low-density amorphous InGaZnO4 (5.53 g/cm³), O atom (bonded to 1 In, 1 Ga and 1 Zn at 1.81 to 2.10 Å) (the lower in coupling of 2 such), no defects, quench #1 by HSE06 on r²SCAN geometries (remark: such values missed their lab check; a learned potential made the glass) => ¹⁷O NMR quadrupolar coupling parameter C_Q 4.59 MHz